DFT results

MnSb₄Se₇ (C2/m, No. 12), sulfur substitutional on selenium (next to 1 Mn and 3 Sb), 1 out of 21 / PBEsol+DMFT (remark: not the ground state) / largest long-lived d-shell local moment in the paramagnetic state: 4.763 μ_B / instantaneous d-shell moment (maximum over sites): 4.790 μ_B
VSnInBr₆ (P312, No. 149), cadmium substitutional on indium, 1 out of 6 / PBEsol+DMFT / largest long-lived d-shell local moment in the paramagnetic state: 2.669 μ_B / instantaneous d-shell moment (maximum over sites): 2.868 μ_B
MnZr₁₀Sb₅ (C2, No. 5) / PBEsol+DMFT / largest long-lived d-shell local moment in the paramagnetic state: 2.554 μ_B / instantaneous d-shell moment (maximum over sites): 3.062 μ_B
AlTi(0001) (R3̄m, No. 166), 9.1 Å thick film / PBEsol+DMFT / largest long-lived d-shell local moment in the paramagnetic state: 0.101 μ_B / instantaneous d-shell moment (maximum over sites): 1.658 μ_B / mass enhancement m*/m: 1.166
PtNiAl₃ (P3m1, No. 156) / PBEsol+DMFT / largest long-lived d-shell local moment in the paramagnetic state: 0.014 μ_B / instantaneous d-shell moment (maximum over sites): 0.946 μ_B / mass enhancement m*/m: 1.052
AlB2-type CrB₂, lutetium substitutional on chromium, 1 out of 8 / PBEsol+DMFT / largest long-lived d-shell local moment in the paramagnetic state: 1.142 μ_B / instantaneous d-shell moment (maximum over sites): 2.199 μ_B
Y2RuF2 (I4/mmm) / PBEsol+DMFT / largest long-lived d-shell local moment in the paramagnetic state: 0.044 μ_B / instantaneous d-shell moment (maximum over sites): 1.382 μ_B / mass enhancement m*/m: 1.027
Al₃Ir (P6₃/mmc, No. 194), molybdenum substitutional on iridium, with 25% molybdenum / PBEsol+DMFT / largest long-lived d-shell local moment in the paramagnetic state: 0.180 μ_B / instantaneous d-shell moment (maximum over sites): 1.686 μ_B
PdNaO₆I (P312, No. 149), sulfur substitutional on oxygen, with 16.7% sulfur / PBEsol+DMFT / largest long-lived d-shell local moment in the paramagnetic state: 0.021 μ_B / instantaneous d-shell moment (maximum over sites): 1.099 μ_B
V3PdCu (I4mm), (110) surface, 4.2 Å film / PBEsol+DMFT / largest long-lived d-shell local moment in the paramagnetic state: 0.537 μ_B / instantaneous d-shell moment (maximum over sites): 2.070 μ_B / mass enhancement m*/m: 1.455
antiperovskite Mn₄N, indium substitutional on manganese (12-fold site), 1 out of 32 / PBEsol+DMFT / largest long-lived d-shell local moment in the paramagnetic state: 3.874 μ_B / instantaneous d-shell moment (maximum over sites): 3.961 μ_B
AlCu₄WTi₂ (P2₁/m, No. 11) / PBEsol+DMFT / largest long-lived d-shell local moment in the paramagnetic state: 0.271 μ_B / instantaneous d-shell moment (maximum over sites): 1.687 μ_B / mass enhancement m*/m: 1.155
orthorhombic BeSiN₂, copper substitutional on silicon, 1 out of 8 / PBEsol+DMFT / largest long-lived d-shell local moment in the paramagnetic state: 0.105 μ_B / instantaneous d-shell moment (maximum over sites): 0.552 μ_B
Ni₆PtCo₄Fe (Immm, No. 71) / PBEsol+DMFT / largest long-lived d-shell local moment in the paramagnetic state: 2.455 μ_B / instantaneous d-shell moment (maximum over sites): 2.715 μ_B
PdCs₂Sb₂ (Cmcm, No. 63) / PBEsol+DMFT / largest long-lived d-shell local moment in the paramagnetic state: 0.000 μ_B / instantaneous d-shell moment (maximum over sites): 0.636 μ_B
Au₄VSc (P4/mmm, No. 123), neutral scandium vacancy defect, cell size N_atoms = 24 / PBEsol+DMFT / largest long-lived d-shell local moment in the paramagnetic state: 2.637 μ_B / instantaneous d-shell moment (maximum over sites): 3.014 μ_B